Computed values

## hexagonal ZnCu2Ca [P63/mmc]
r²SCAN results
average Bader volume of Ca: 15.4 Å^3
average Bader volume of Cu: 19.9 Å^3
average Bader volume of Zn: 19.6 Å^3

## cubic WNbTa2 [Fm-3m]
r²SCAN results
average Bader volume of Ta: 16.4 Å^3
average Bader volume of Nb: 15.8 Å^3
average Bader volume of W: 20.8 Å^3

## tetragonal Mg11Y [I41/amd]
r²SCAN results
average Bader volume of Y: 24.8 Å^3
average Bader volume of Mg: 19.9 Å^3

## monoclinic AgLaCaTe3 [P21/m]
r2SCAN+rVV10 results
average Bader volume of Ag: 21.5 Å^3
average Bader volume of Ca: 15.6 Å^3
average Bader volume of La: 23.0 Å^3
average Bader volume of Te: 44.1 Å^3

## triclinic C18H18ClN3O4 [P1]
r2SCAN+rVV10 results
average Bader volume of C: 9.4 Å^3
average Bader volume of H: 6.0 Å^3
average Bader volume of O: 16.3 Å^3
average Bader volume of N: 13.1 Å^3
average Bader volume of Cl: 27.0 Å^3

## La4CoGa12 [Im-3m]
r²SCAN results
average Bader volume of La: 21.5 Å^3
average Bader volume of Co: 16.2 Å^3
average Bader volume of Ga: 20.4 Å^3

## tetragonal MnLiCsTe2 [I-4m2]
r2SCAN+rVV10 results
average Bader volume of Cs: 38.9 Å^3
average Bader volume of Li: 3.8 Å^3
average Bader volume of Mn: 17.0 Å^3
average Bader volume of Te: 49.6 Å^3

## monoclinic Y4PNS2 [P2/m]
r²SCAN results
average Bader volume of Y: 14.8 Å^3
average Bader volume of P: 27.9 Å^3
average Bader volume of N: 18.8 Å^3
average Bader volume of S: 27.1 Å^3

## hexagonal Al5Fe2 [P63/mmc]
r²SCAN results
average Bader volume of Fe: 25.4 Å^3
average Bader volume of Al: 9.3 Å^3

## monoclinic NaTlSe2O8 [C2/m]
r²SCAN results
average Bader volume of Na: 8.8 Å^3
average Bader volume of Tl: 15.4 Å^3
average Bader volume of Se: 8.6 Å^3
average Bader volume of O: 16.6 Å^3

## orthorhombic MgRbPO4 [Pnma]
r²SCAN results
average Bader volume of Rb: 28.6 Å^3
average Bader volume of Mg: 5.1 Å^3
average Bader volume of P: 2.8 Å^3
average Bader volume of O: 19.3 Å^3

## orthorhombic SnY4GeN [Cmcm]
r²SCAN results
average Bader volume of Y: 16.9 Å^3
average Bader volume of Sn: 44.5 Å^3
average Bader volume of Ge: 40.5 Å^3
average Bader volume of N: 15.2 Å^3

## CrAl3 [I4/mmm]
r²SCAN results
average Bader volume of Cr: 15.4 Å^3
average Bader volume of Al: 14.4 Å^3

## monoclinic PuUNa2Br8 [P2/m]
r2SCAN+U results
average Bader volume of Na: 10.1 Å^3
average Bader volume of U: 23.2 Å^3
average Bader volume of Pu: 21.8 Å^3
average Bader volume of Br: 43.1 Å^3

## rhombohedral USc3K3S8 [R-3m]
r2SCAN+rVV10 results
average Bader volume of K: 21.0 Å^3
average Bader volume of Sc: 10.3 Å^3
average Bader volume of U: 19.1 Å^3
average Bader volume of S: 31.8 Å^3

## trigonal NpCdLaO6 [P-31c]
r²SCAN results
average Bader volume of La: 19.6 Å^3
average Bader volume of Cd: 14.7 Å^3
average Bader volume of Np: 13.1 Å^3
average Bader volume of O: 15.5 Å^3